Computed values

DFT-PBEsol gives a (010) slab of orthorhombic CCr3 in Pnma (film thickness 13.2 Å) a D(E) averaged from about 0.2 eV below to about 0.2 eV above E_F of 0.950 states/eV per atom.

DFT-PBEsol gives tetragonal AgAlAu2 in P4/mmm a D(E) averaged from about 0.2 eV below to about 0.2 eV above E_F of 0.268 states/eV per atom, a modulus of rigidity (Hill average) of 29.59 GPa, an isotropic Young's modulus in the Voigt–Reuss–Hill (VRH) scheme of 82.96 GPa, a C11 of 158.0 GPa, a C12 of 134.6 GPa and a C13 of 132.7 GPa.

MS-B86bl predicts that tetragonal Fe4Mo in I4/m (remark: doubtful) has a D(E) averaged from about 0.2 eV below to about 0.2 eV above E_F of 0.622 states/eV per atom, a spin polarization near the Fermi level of 11.53 % and a largest atomic spin magnetic moment of 2.258 μB.

mBEEF gives a (101) slab of tetragonal Hf3InZn2 in P4/mmm (film thickness 11.7 Å) a D(E) averaged from about 0.2 eV below to about 0.2 eV above E_F of 1.020 states/eV per atom.

r2SCAN+rVV10+SOC gives tetragonal Au2CuSc3 in P4/mmm a D(E) averaged from about 0.2 eV below to about 0.2 eV above E_F of 0.642 states/eV per atom.

DFT-r2SCAN gives monoclinic Ag2Co2Cu in C2/m a D(E) averaged from about 0.2 eV below to about 0.2 eV above E_F of 0.476 states/eV per atom, a spin polarization near the Fermi level of -47.21 % and a largest atomic spin magnetic moment of 1.997 μB.

DFT-PBEsol predicts that the (101) surface of LaCo2As2 in I4/mmm (11.2 Å film) has a D(E) averaged from about 0.2 eV below to about 0.2 eV above E_F of 0.628 states/eV per atom, a spin polarization near the Fermi level of 7.78 % and a largest atomic spin magnetic moment of 0.759 μB.

DFT-PBEsol gives tetragonal Mn4Nb5W in P4/mmm a D(E) averaged from about 0.2 eV below to about 0.2 eV above E_F of 0.592 states/eV per atom.

DFT-PBEsol predicts that a (11-20) slab of rhombohedral CoFeMn2 in R3m (film thickness 7.3 Å) (remark: doubtful: the cells may be in different spin or electronic states, so their differences needn't come from the stated change) has a D(E) averaged from about 0.2 eV below to about 0.2 eV above E_F of 1.279 states/eV per atom and a spin polarization near the Fermi level of -4.81 %.

r2SCAN+D3(BJ)-ATM predicts that a (100) slab of monoclinic InPt2Sr2 in C2/c (film thickness 5.0 Å) (remark: doubtful) has a D(E) averaged from about 0.2 eV below to about 0.2 eV above E_F of 0.565 states/eV per atom.

DFT-HSE06 predicts that a (101) slab of tetragonal Cr2MoW3 in P4/mmm (film thickness 11.6 Å) has a D(E) averaged from about 0.2 eV below to about 0.2 eV above E_F of 0.548 states/eV per atom.

MS-B86bl predicts that a (110) slab of orthorhombic B2TiW in Amm2 (film thickness 6.6 Å) has a D(E) averaged from about 0.2 eV below to about 0.2 eV above E_F of 0.394 states/eV per atom.

DFT-PBEsol predicts that a (001) slab of orthorhombic AgMgSr in Pnma (film thickness 8.8 Å) (remark: doubtful) has a D(E) averaged from about 0.2 eV below to about 0.2 eV above E_F of 0.703 states/eV per atom.

DFT-r2SCAN gives a (100) slab of monoclinic BiIn2O5 in C2/c (film thickness 10.3 Å) (remark: doubtful: the cell's symmetry or starting geometry may have kept it from a lower structure) a D(E) averaged from about 0.2 eV below to about 0.2 eV above E_F of 0.330 states/eV per atom.

DFT-HSE06 gives a (111) film of IrRh3 (with a thickness of about 11 Å) a D(E) averaged from about 0.2 eV below to about 0.2 eV above E_F of 0.993 states/eV per atom.

DFT-HSE06 predicts that tetragonal B2Co2Pr in I4/mmm has a D(E) averaged from about 0.2 eV below to about 0.2 eV above E_F of 0.237 states/eV per atom, a spin polarization near the Fermi level of 15.79 % and a largest atomic spin magnetic moment of 1.976 μB.

DFT-PBEsol gives a (11-20) slab of trigonal HfIr2Sc2 in P-3m1 (film thickness 6.7 Å) a D(E) averaged from about 0.2 eV below to about 0.2 eV above E_F of 0.882 states/eV per atom.

DFT-r2SCAN predicts that the (110) surface of Fe4Ir in I4/m (13.7 Å film) has a D(E) averaged from about 0.2 eV below to about 0.2 eV above E_F of 0.598 states/eV per atom, a spin polarization near the Fermi level of -30.49 % and a largest atomic spin magnetic moment of 3.195 μB.

PBEsol+D3(BJ) gives tetragonal CGe4Sn in I-4m2 a D(E) averaged from about 0.2 eV below to about 0.2 eV above E_F of 0.217 states/eV per atom.

r2SCAN+D3(BJ) gives tetragonal Nb2Te in P4/nmm a D(E) averaged from about 0.2 eV below to about 0.2 eV above E_F of 0.683 states/eV per atom.

DFT-r2SCAN gives a (110) slab of C49 Ge2Hf (film thickness 3.7 Å) a D(E) averaged from about 0.2 eV below to about 0.2 eV above E_F of 0.484 states/eV per atom.

r2SCAN+rVV10 gives the (010) surface of Ru4Ni in Immm (5.5 Å film) a D(E) averaged from about 0.2 eV below to about 0.2 eV above E_F of 1.578 states/eV per atom.

DFT-HSE06 predicts that a (10-10) film of YNi2Ge (about 10 Å thick (on the ordered crystal's own axes), with Au for the outermost Ni) has a D(E) averaged from about 0.2 eV below to about 0.2 eV above E_F of 0.481 states/eV per atom.

r2SCAN+rVV10 predicts that a (001) slab of B19′ NiTi (film thickness 18.6 Å) has a D(E) averaged from about 0.2 eV below to about 0.2 eV above E_F of 0.589 states/eV per atom.